Q: What does HSE06 hybrid DFT give for Cs7Zn12InSe16 (P1)?
A: The calculated band gap is 3.07 eV.

Q: What does r2SCAN meta-GGA give for SrZnSi (P-6m2)?
A: The calculated band gap is 0.00 eV.